Simulation summary

Calculations on the (510) surface of Nb4Ru (C2/m) with r2SCAN meta-GGA yield a surface energy γ of 2.46 J m-2.

With r2SCAN meta-GGA, we obtain for the (103) face of Mn2ScB2 (I4/mmm) a surface energy γ of 2.28 J m-2.

With r2SCAN meta-GGA, we obtain for the (110) face of RhMnGe (Ima2) a surface energy γ of 1.56 J m-2.

With r2SCAN meta-GGA, we obtain for the (001) face of CuV23Sc4Ge24 (C2) a surface energy γ of 1.76 J m-2.